Crystal	Space group	Theory	Computed least direct gap [eV]	Quasiparticle weight at valence top	Quasiparticle weight at conduction bottom	Computed band gap with spin-orbit coupling [eV]	Computed least direct gap with spin-orbit coupling [eV]
Sr3Sn2O7	Cmcm	GW (G0W0 from r2SCAN)	4.86	0.77	0.83	4.70	4.86